| Compound | Symmetry | System | Theory | Remark | Result |
|---|---|---|---|---|---|
| Nb5Mo | C2/m | - | r2SCAN+rVV10 | 67% if the elements aren't told apart | share of the equilibrium shape on its main form of face 24.6 % |
| Sb3AsS6 | Pmc21 | temperature: 300, carriers: electrons, doping: 19 | strained cells' stresses (r2SCAN+rVV10) | - | longitudinal modulus, as AMSET was given it 50 GPa |
| hexagonal Sb2Te | P-3m1 | - | r2SCAN+D4 | - | net moment 0.00 μB/atom |
| K2SnO2 | P-1 | (010) face | r2SCAN+rVV10 | - | surface energy 0.39 J/m2 |